Computed values

MgFe3O4 in Pm-3m (spins parallel) was studied in r2SCAN, where its volume per atom equals 9.7 A^3/atom.

Ca<sub>3</sub>W<sub>2</sub>N<sub>6</sub> in I4/mmm was studied in PET-MAD-S 1.6 (machine-learned potential), where its volume per atom equals 13.4 A^3/atom.